Simulation summary

## epsilon-cobalt (P4132), biaxially strained by -4.5% in the (110) plane, cell otherwise fixed
HSE06 hybrid DFT results
calculated band gap: 0.00 eV
measured: unstrained Co (P63/mmc): band gap 0 eV (a metal, no gap)

## La4 Ni1 Pt3 Sn2 (Cm), biaxially strained by +1% in the (010) plane
r2SCAN meta-GGA results
density of states N(E) averaged over approximately E_F ± 0.2 eV: 0.634 states/eV per atom
strain energy E_s: 1.569 meV atom⁻¹
average in-plane normal stress (+ tensile, − compressive): 1.038 GPa